When P absorbed interstitially just under the Si-terminated TaSi2(10-12) surface (P areal density 1.0 nm⁻², energetically preferred site in the top 2.15 Å of the solid) is calculated with rev-vdW-DF2 (remark: a host atom moved far off its site; metastable, as a structure with a displaced host atom lies over 1 eV lower), the maximum displacement of the host atoms is 1.36 Å and the energy cost of distorting the host lattice is 4.45 eV.
When the gas-phase dissociation Rh(iPr-amd)(C2H4)⁺ → Rh(C2H4) + iPr-amd⁺ (rearranged) (iPr-amd: N,N'-diisopropylacetamidinato) is calculated with ωB97M-V//ωB97X-D3(BJ) (remark: not checked against measurements), the dissociation energy (T = 0 K) is 2.28 eV.
When C on O's site next to Ga on Al's site in alpha-Al2O3 in R-3c (charge +2, atom: Ga with 5 O at 1.92 to 2.12 Å and 1 C at 1.98 Å, part of the defect) is calculated with r2SCAN, the ground-state Bader charge of Ga is 1.83 e.
When an O atom (bonded to 4 In; 3.05 Å from the defect) at interstitial H (charge +1; as a hydroxyl; nearest metals Zn at 2.4 Å, In at 2.6 Å, In at 2.8 Å, In at 2.9 Å and In at 3.0 Å) in amorphous In-Zn oxide (In:Zn = 2:1) is calculated with LAK on r2SCAN geometries (remark: such values missed their lab check; a learned potential made the glass; the structure isn't a minimum in HSE06), the C_Q (e²qQ/h) of ¹⁷O is 3.14 MHz.
When interstitial H in non-crystalline In-Mg oxide of metal ratio In:Mg = 5:1 (145-atom supercell, sample 3) is calculated with DD-PBE0 (remark: a learned potential made the glass; the activation energy is too high, to judge by measurements on In-Ga-Zn oxides), the percolation barrier for migration, referenced to the deepest site, charge +1 is 1.40 eV.
We ran PBE0-D3(BJ)/SMD//B3LYP-D4 with no outer waters on the aqueous conversion of [TaO(C6H5O7)(OH)2]²⁻ (distorted octahedral, singlet, ligand bound by 1 alcohol O and 2 carboxyl O, protonated at carboxyl O) to [Ta(C6H5O7)(OH)4]²⁻ (octahedral, singlet, ligand bound by 1 alcohol O and 1 carboxyl O, protonated at carboxyl O) (balanced by liquid water; ligand, in any protonation state: citrate) (remark: not checked against measurements) and found that its standard Gibbs free energy change at 25 °C is 30.2 kJ/mol.
When R3m InGaZnO4 with W substituted for 4% of the Zn atoms (4.9×10²⁰ cm⁻³) (Ga and Zn in different layers, q = 0 dopant with periodic images, r2SCAN lattice of the undoped host, site point group 3m, no SOC) is calculated with TASK on r2SCAN geometries (remark: not checked against measurements), the ε̄_d(maj) − EV of the W d level in the conduction band, majority spin is 4.65 eV, the E_min(W d, majority spin, CB) − E_VBM is 4.60 eV, the top of the tungsten d level, majority spin, in the conduction band, above the valence band edge is 4.67 eV, the occupation of the W d level in the conduction band in the majority-spin channel is 0.0 % and the percentage of the majority-spin W d level in the conduction band residing on W is 65 %.
When a surface Ti atom (bonded to 5 O, and to O of the adsorbate; 0.7 Å below the adsorbate-free surface's top heavy atom) beside intact adsorbed EtOH on bare, unpassivated (101) surface of the anatase polymorph of TiO2 (surface coverage 0.86 nm⁻²) is calculated with r2SCAN on r2SCAN+rVV10 geometries, the ground-state Bader charge of Ti is 2.31 e and the Bader charge of Ti with the core hole (hole charge included) is 2.10 e.
When an O atom (bonded to 3 In and 1 Ga; 2.52 Å from the defect) at interstitial H (charge -1; as H on metal; nearest metals Ga at 1.7 Å, In at 2.1 Å, In at 2.1 Å, In at 2.9 Å and Ga at 3.2 Å) in a-In–Ga–Zn–O with cation ratio In:Ga:Zn = 3:2:1 is calculated with LAK on r2SCAN geometries (remark: such values missed their lab check; a learned potential made the glass; usually not the lowest form at this charge), the C_Q (e²qQ/h) of ¹⁷O is 2.20 MHz.
When an ordered alloy with silicon at a site fraction x = 1/8 on the nitrogen sublattice of TiN in Fm-3m (neutral Ti8N7Si cell of symmetry Fm-3m, in tension along [100], other stresses relaxed) is calculated with r2SCAN, the ε_trans (⊥ load, ⊥ [010]) at ε_axial = +15% is -2.2 %, the ε_trans (⊥ load, ⊥ [010]) at ε_axial = +17.5% is -2.5 % and the ε_trans (⊥ load, ⊥ [010]) at ε_axial = +20% is -2.7 %.
When the Li_Mg defect in ordered Mg0.25Zn0.75Se in P-43m (ordered alloy) is calculated with r2SCAN, the shortest Li–Se bond length, q = 0 is 2.45 Å and the distance of the Li atom from the lattice site, charge 0 is 0.07 Å.
When the wet-etch step in which OH⁻(aq) cleaves the Si-Si bond of Si(OH)3-Si(OH)3 (cluster model of Si) (1 M etchant, 3 more waters treated explicitly, associative channel) is calculated with ωB97M-V/C-PCM//B3LYP-D4 (remark: this method missed its lab check; B3LYP-D4 and ωB97M-V disagree, so the saddle may be misplaced), the free energy of activation ΔG_act (25 °C, max. rise from reactants or any prior minimum) is 45.4 kJ/mol and the log10 of the Eyring rate constant per bond (s⁻¹) at 25 °C and 1 M etchant is 4.8.